{"compound": "orthorhombic Pt3AgCu4", "space_group": "Pmm2", "method": "HSE", "computed band gap [eV]": 0.00}
{"compound": "triclinic C32H30O8S2", "space_group": "P-1", "system": "pressure: 1 GPa", "method": "r2SCAN+D3(BJ)", "computed band gap [eV]": 0.77}
{"compound": "rhombohedral CaIn2GeO6", "space_group": "R-3", "system": "ordered R-3 structure with 20% unlike-atom pairs", "method": "GGA-PBEsol", "volume [Å³/atom]": 11.6}
{"compound": "monoclinic TaNb5C3Se6", "space_group": "Cm", "method": "HSE06+D3(BJ)", "density of states within about 0.4 eV of the Fermi level [states/eV per atom]": 0.186}